compound	space group	system	expt.	theory	result
BN	F$\bar{4}$3m	(110) surface, 6.4 Å film	BN (cubic, F-43m): electron affinity = -0.3 eV	HSE06@PBE	electron affinity χ 3.8 eV
HgZn$_{2}$Sn$_{3}$P$_{6}$	P$\bar{4}$m2	gallium at the tin position (site 2 of 2), 1 in 6	-	HSE03	calculated largest energy gap near the Fermi level 0.630 eV; calculated E$_{LUMO}$ − E$_{HOMO}$ 0.000 eV